Formula & Space group & Case & Theory & Remark & Result \\
\hline
BaPd$_2$P$_2$ & P4/mmm, #123 & - & HSE06 hybrid DFT & - & calculated electronic band gap 0.00 eV \\
LaMoN$_3$ & Ama2, #40 & - & WC & doubtful: it includes the strain energy of another functional's geometry & E$_{form}$ -0.97 eV atom⁻¹ \\
InB$_3$Sb$_2$As$_2$ & R3m, #160 & - & r2SCAN meta-GGA & - & mean density of states in a window of roughly ±0.2 eV centred on E$_F$ 0.113 states/eV per atom \\
Hf$_2$TiRh$_9$ & P$\bar{3}$m1, #164 & - & r2SCAN meta-GGA & - & ρ$_{calc}$ 12.56 g/cm³; ⟨d$_{NN}$⟩ 2.716 angstrom; lattice parameter a 5.497 angstrom; cell length c 6.725 angstrom; mean distance between the hafnium site and the 12 closest atoms 2.759 angstrom \\
Ag2CdSnSTe3 & Cm & -3% uniaxial strain along [010], other dimensions held & DFT (PBEsol) & - & lowest zone-center optical phonon frequency (negative if imaginary) 22.77 1/cm \\
ordered Sr$_2$MgSb$_{1.5}$As$_{0.5}$ & Cm, #8 & - & r2SCAN+rVV10 & - & m$_e$* 0.33 m_0 \\
BaMn$_2$As$_2$O & P4/mmm, #123 & - & HSE06 hybrid DFT & - & magnetization M 0.00 μB per atom \\
SnGe3Se2Te2 & Cm & - & r2SCAN meta-GGA & - & E$_{form}$ -0.15 eV atom⁻¹ \\
MnFe2Ru & I4/mmm & - & MACE-MPA-0 (machine-learned potential) & without LO-TO splitting & highest Γ-point phonon frequency 191 1/cm \\
In$_2$Ga$_2$BAs$_5$ & I$\bar{4}$m2, #119 & ε = +4.5% along [110], all other strain components zero & GFN1-xTB (tight binding) & - & strain-induced change in total energy 11.88 meV/atom; tension-positive uniaxial stress 3.751 GPa \\
trigonal AlInWO6 & P312 & - & LAK & - & E$_{form}$ -2.44 eV atom⁻¹ \\
RuAl3 & Cmcm & - & r2SCAN+SOC & - & mean density of states in a window of roughly ±0.2 eV centred on E$_F$ 0.337 states/eV per atom \\